DFT results

We ran diffusion Monte Carlo on cohesion (with LDA's fixed nodes, against r2SCAN+rVV10) on BeZr$_6$I$_{12}$ [R$\bar{3}$] and found that its DMC correction to E$_{coh}$ is -0.29 eV per atom.
We ran diffusion Monte Carlo on cohesion (with LDA's fixed nodes, against r2SCAN+rVV10) on anti-K2NiF4-type Ca$_4$As$_2$O and found that its DMC correction to E$_{coh}$ is -0.46 eV per atom.
We ran diffusion Monte Carlo on cohesion (with LDA's fixed nodes, against r2SCAN+rVV10) on YHSe [P$\bar{6}$m2] and found that its DMC correction to E$_{coh}$ is -0.03 eV per atom.
When Ca3PN [Pnma] is calculated with diffusion Monte Carlo on cohesion (with LDA's fixed nodes, against r2SCAN+rVV10), the DMC correction to E$_{coh}$ is -0.51 eV per atom.
When α-BeH2 [Ibam] is calculated with diffusion Monte Carlo on cohesion (with LDA's fixed nodes, against r2SCAN), the DMC correction to E$_{coh}$ is -0.11 eV per atom.
We ran diffusion Monte Carlo on cohesion (with LDA's fixed nodes, against r2SCAN) on Rb$_2$LiScCl$_6$ [Fm$\bar{3}$m] and found that its DMC correction to E$_{coh}$ is -0.01 eV per atom.
When ordered Sr$_{0.75}$Ca$_{0.25}$O [Pm$\bar{3}$m] is calculated with diffusion Monte Carlo on cohesion (with LDA's fixed nodes, against r2SCAN+rVV10), the DMC correction to E$_{coh}$ is -0.29 eV per atom.
We ran diffusion Monte Carlo on cohesion (with LDA's fixed nodes, against r2SCAN) on Na$_2$Mg$_2$TeO$_6$ [C222$_1$] and found that its DMC correction to E$_{coh}$ is -0.15 eV per atom.